First-principles data

Formula, Symmetry, System, lab value, Theory, Remark, Result
BaLaSn₂O₆, "P4/mmm, No. 123", -, -, MS2, doubtful, DOS within ~0.2 eV of EF 0.482 states/eV per atom
Mn₂Ni₄PtPd, "Pmmm, No. 47", +2.25% equibiaxial strain in (001), -, DFT-r2SCAN, -, DOS within ~0.2 eV of EF 0.560 states/eV per atom; spin polarisation near the Fermi level -34.13 %; highest spin magnetic moment among all atomic sites 3.880 Bohr magnetons; strain energy Es 8.722 meV/atom; mean biaxial stress (tension positive) 4.601 GPa
Ga3PBi2, P4/mmm, -, -, DFT-r2SCAN, -, DOS within ~0.2 eV of EF 0.423 states/eV per atom
Ir₂PbB₂, "I4/mmm, No. 139", -, -, DFT-HSE06, doubtful, DOS within ~0.2 eV of EF 0.381 states/eV per atom
FePtNiCu, "I4̄m2, No. 119", cell parameters taken from FePtPdCu, -, DFT-PBEsol, -, DOS within ~0.2 eV of EF 0.511 states/eV per atom; average band velocity magnitude at EF 4.513 10⁵ m/s; spin polarisation near the Fermi level -44.23 %; highest spin magnetic moment among all atomic sites 3.071 Bohr magnetons; Ku 0.602 MJ/m³; orbital moment of the most magnetic element 0.083 Bohr magnetons
MoIr₂, "P6/mmm, No. 191", cell parameters taken from MoNi₂, -, DFT-r2SCAN, -, DOS within ~0.2 eV of EF 0.661 states/eV per atom
L12 FePd₃, -, -, "ordered moment 3.1 μB (Cu3Au type, for Fe, atomically ordered, neutron diffraction)", WC, -, DOS within ~0.2 eV of EF 0.722 states/eV per atom; spin polarisation near the Fermi level -42.86 %; highest spin magnetic moment among all atomic sites 3.381 Bohr magnetons
TiMoAs2, Pmc21, "+2% uniaxial strain along [001], other dimensions held", -, SOGGA, -, DOS within ~0.2 eV of EF 0.445 states/eV per atom; strain energy Es 4.720 meV/atom; σ_uniaxial (tensile > 0) 4.826 GPa